Nb₂VCrAs₄(110) [#10]
functional: r2SCAN
work function φ: 4.92 eV

ScFe₂(111) [#227]
functional: r2SCAN
work function φ: 3.14 eV